Task: estimate the hybrid DFT (HSE06) result for SnMoS2Se2 (P-6m2).
Answer: calculated energy gap 0.48 eV

Q: What does hybrid DFT (HSE06) give for CdHgZnSe3 (Cc)?
A: The calculated energy gap is 1.09 eV.

Q: What does SOGGA give for VCo3Zn2 (P4/mmm)?
A: The calculated energy gap is 0.00 eV.

Q: What does HISS give for Mo2Cu (I4/mmm)?
A: The calculated energy gap is 0.00 eV.

Q: What does HSE03 give for ordered AlP0.2Sb0.8 (R3m) (P = 1.5 GPa)?
A: The calculated energy gap is 0.81 eV.

Task: estimate the HSE06+D3(BJ) result for TiGeSn2S4Se4 (P1).
Answer: calculated energy gap 0.91 eV

Task: estimate the DFT-PBEsol result for WRh2 (Immm) (lattice fixed to that of WCo2).
Answer: calculated energy gap 0.00 eV

Task: estimate the DFT (r2SCAN) result for RuNi5Sn2 (I4/mmm).
Answer: calculated energy gap 0.00 eV

Q: What does HSE12+SOC give for Ba2ZnCd (Fm-3m)?
A: The calculated energy gap is 0.00 eV.

Task: estimate the HSEsol result for CuY3N (Pm-3m).
Answer: calculated energy gap 0.00 eV

Task: estimate the MS2 result for CsRb2P (Fm-3m) (on the lattice of CsRb2As).
Answer: calculated energy gap 1.18 eV

Q: What does PBEsol+SOC give for RuRh5 (P2/m)?
A: The calculated energy gap is 0.00 eV.